Si dangling-bond defect of the Si_2O≡Si type near the interface of HfSiO4 on Si(001), 0.6 Å into the Si from interface 2, the lower (001) face of Si against HfSiO4, total charge 0, reaction: Si-H + HF → Si-F + H2
functional: DFT-HSE06
remark: one path at one site in one model; an end point may not be fully relaxed; the path dips below its start; not checked against measurements
reaction energy (final less initial state): -0.71 eV